{"compound": "Nd2TeSe", "space_group": "R3m", "method": "r2SCAN+rVV10", "volume [Å³/atom]": 29.0}